DFT results

compound & space group & theory & result \\
\hline
La$_3$Rh$_2$PdIn$_3$ & P$\bar{6}$2m, No. 189 & r2SCAN & quadrupole coupling size (In) 23.1 MHz; highest NQR line (In) 3.67 MHz \\
Sr$_2$CoCuSn$_4$ & Amm2, No. 38 & r2SCAN & mean Bader charge (Sr) 1.39 e; mean Bader charge (Co) -0.34 e; mean Bader charge (Cu) -0.46 e; mean Bader charge (Sn) -0.49 e \\
LaAlTeO6 & P-31c & r2SCAN & gap slope with pressure 41.6 meV/GPa; theoretical gap slope with log volume -6.13 eV; theoretical least direct gap slope with log volume -6.80 eV; hydrostatic bulk modulus 148 GPa \\
Au$_{11}$In$_9$ & C2/m, No. 12 & r2SCAN & states at Fermi level with spin-orbit coupling 0.27 per eV per atom \\